We ran r2SCAN on the CaMgGa3(100) surface [No. 119] (film 6.3 angstroms in thickness) (remark: doubtful: the cells may differ in a second way, such as a distortion that only some of them made, so their differences needn't come from the stated change) and found that its WF is 4.0 eV.
We ran vdW-DF-cx on the Ir5Pt(010) surface [No. 65] (film 17.3 angstroms in thickness) and found that its WF is 5.3 eV.
We ran PBEsol on the IrGaGe2(001) surface [No. 63] (film 11.7 angstroms in thickness) and found that its WF is 4.5 eV.
We ran HISS+SOC on the CaLaS2(110) surface [No. 123] (film 14.3 angstroms in thickness) and found that its WF is 1.8 eV.
We ran BEEF-vdW on the Rh3Cu(11-20) surface [No. 166] (film 5.3 angstroms in thickness) and found that its WF is 4.9 eV.
When the (100) surface of Y3Sc2InN6 [C2/m] (5.0 Å film) is calculated with r2SCAN, the WF is 3.0 eV.
We ran HSE06 on a thin (100)-oriented layer of YInGaN3 (~11 Å thick, indexed on the ordered crystal's axes, outermost N replaced by As) and found that its WF is 5.3 eV.
We ran HSE06 on a thin (001)-oriented layer of Au2Al (approx. thickness 11 Å, Zn instead of the outermost Au) and found that its WF is 4.0 eV.
When the (11-20) surface of BaSr2Ca4 [P3m1] (10.0 Å film) is calculated with r²SCAN+SOC, the WF is 2.6 eV.
We ran rev-vdW-DF2 on the (10-10) surface of Pd7Cu4Ga [P-3m1] (3.7 Å film) and found that its WF is 4.9 eV.
When the (110) surface of MgAgCuIn [F-43m] (6.9 Å film) is calculated with HSE06 (remark: doubtful: the cells may differ in a second way, such as a distortion that only some of them made, so their differences needn't come from the stated change), the WF is 4.3 eV.
When the (100) surface of Y3GeC [Cmcm] (7.4 Å film) is calculated with HSE06 (remark: doubtful: the cells may differ in a second way, such as a distortion that only some of them made, so their differences needn't come from the stated change), the WF is 2.6 eV.
When the Sc2IrAg(110) surface [No. 225] (film 9.3 angstroms in thickness) is calculated with r2SCAN, the WF is 3.8 eV.
When the CaNi2(10-10) surface [No. 194] (film 8.6 angstroms in thickness) is calculated with HSE03, the WF is 2.8 eV.
When the (110) surface of TiRu5Al4 [P4/mmm] (6.4 Å film) is calculated with HISS, the WF is 4.9 eV.
We ran HISS+SOC on the Pb2SSe(110) surface [No. 141] (film 6.4 angstroms in thickness) (remark: doubtful) and found that its WF is 4.9 eV.